MgAuSb [F-43m] | SevenNet-l3i5 (machine-learned potential) | lowest optical phonon at the zone centre (negative if imaginary) 112.2 cm⁻¹
Ta4CoSi [P4/mcc] | DFT (PBEsol) | lowest optical phonon at the zone centre (negative if imaginary) 86.05 cm⁻¹
Hf2ZrSiC4 [P3m1] | DFT (PBEsol) | lowest optical phonon at the zone centre (negative if imaginary) 60.44 cm⁻¹
CoPt8 [I4/mmm] | EAM (force field) | lowest optical phonon at the zone centre (negative if imaginary) 82.07 cm⁻¹